Q: What does r2SCAN with HSE06's shift give for amorphous Si25Se61S14 (remark: a learned potential made the glass)?
A: The refractive index at 1550 nm is 2.103.